SnHfS$_4$ (Cm, no. 8); MACE-MPA-0 (machine-learned potential); lowest optical phonon at the zone centre (negative if imaginary): 17.85 cm⁻¹
half-Heusler BiPdY; PET-OMat-S (machine-learned potential); lowest optical phonon at the zone centre (negative if imaginary): 120.5 cm⁻¹
VTiHfN$_3$ (P3m1, no. 156); SevenNet-l3i5 (machine-learned potential); lowest optical phonon at the zone centre (negative if imaginary): 126.1 cm⁻¹
LiBiO3 (R-3c); PBEsol; lowest optical phonon at the zone centre (negative if imaginary): -168.8 cm⁻¹
CoFe$_2$Ru (P4/mmm, no. 123); SevenNet-0 (machine-learned potential) (remark: doubtful: it relaxed to a cell whose proportions differ from the given one's by over 8%); lowest optical phonon at the zone centre (negative if imaginary): 159.4 cm⁻¹
Sn$_4$AuPd$_6$Ag (P$\bar{3}$m1, no. 164); PBE; lowest optical phonon at the zone centre (negative if imaginary): 28.22 cm⁻¹
4H-SiC (P6$_3$mc, no. 186), -0.8% uniaxial strain along [0001]; Tersoff (force field); lowest optical phonon at the zone centre (negative if imaginary): 214.3 cm⁻¹
willemite-II Si$_3$N$_4$; PBE; lowest optical phonon at the zone centre (negative if imaginary): 277.1 cm⁻¹; mean electronic relative permittivity: 4.692; long-wavelength refractive index (mean over directions): 2.166; birefringence (extraordinary less ordinary index): 0.000 [measured: Si3N4 (amorphous): refractive index = 2.05 (298 K); Si3N4 (phase not stated): electronic permittivity = 4]
Zn$_2$SSe (P$\bar{4}$m2, no. 115), -0.5% uniaxial strain along [100]; PBEsol; lowest optical phonon at the zone centre (negative if imaginary): 69.57 cm⁻¹
CdMgNa$_2$ (P6$_3$/mmc, no. 194), +4.5% uniaxial strain along [1-100], other dimensions held; MACE-MPA-0 (machine-learned potential); lowest optical phonon at the zone centre (negative if imaginary): 37.19 cm⁻¹
MoWTe$_4$, sheet, +0.8% biaxial strain in its plane; PBEsol; lowest optical phonon at the zone centre (negative if imaginary): 72.45 cm⁻¹
Mg$_2$AsCl (P3m1, no. 156), +2.4% biaxial strain in the (0001) plane, other dimensions held; PBE+D3(BJ); lowest optical phonon at the zone centre (negative if imaginary): 81.90 cm⁻¹
PtRu (P4/mmm, no. 123), +0.8% biaxial strain in the (001) plane; WC; lowest optical phonon at the zone centre (negative if imaginary): 158.0 cm⁻¹
SrCaO$_4$ (I422, no. 97); r2SCAN; lowest optical phonon at the zone centre (negative if imaginary): 171.5 cm⁻¹
Mg2CuO3 (Immm); MACE-MPA-0 (machine-learned potential); lowest optical phonon at the zone centre (negative if imaginary): -188.1 cm⁻¹
Sn$_3$S$_2$Se (I4/mmm, no. 139), on the lattice of Pb3S2Se; PBEsol; lowest optical phonon at the zone centre (negative if imaginary): -83.48 cm⁻¹
VNa$_4$SiF$_{12}$ (R$\bar{3}$m, no. 166); MACE-MPA-0 (machine-learned potential); lowest optical phonon at the zone centre (negative if imaginary): -124.5 cm⁻¹
Mo2Te3S, sheet, +1.2% biaxial strain in its plane; SevenNet-0 (machine-learned potential); lowest optical phonon at the zone centre (negative if imaginary): 49.23 cm⁻¹
MgPb$_6$Se$_7$ (R$\bar{3}$m, no. 166); MACE-MPA-0 (machine-learned potential); lowest optical phonon at the zone centre (negative if imaginary): 22.59 cm⁻¹
NiNa$_2$F$_6$ (Fm$\bar{3}$m, no. 225); PET-OMat-S (machine-learned potential); lowest optical phonon at the zone centre (negative if imaginary): -102.8 cm⁻¹
2H-WSe$_2$ (P6$_3$/mmc, no. 194); PBE+D3(BJ); lowest optical phonon at the zone centre (negative if imaginary): 26.56 cm⁻¹; mean electronic relative permittivity: 13.08
bulk Janus 3R-MoSSe, +3% uniaxial strain along [11-20], other dimensions held; GFN1-xTB (tight binding); lowest optical phonon at the zone centre (negative if imaginary): 161.0 cm⁻¹
PtAgCuAl (F-43m); EAM (force field); lowest optical phonon at the zone centre (negative if imaginary): 113.3 cm⁻¹
HfSnO4 (R-3m), at 7.5 GPa; PBEsol; lowest optical phonon at the zone centre (negative if imaginary): 118.4 cm⁻¹; mean electronic relative permittivity: 5.301; long-wavelength refractive index (mean over directions): 2.303; birefringence (extraordinary less ordinary index): -0.051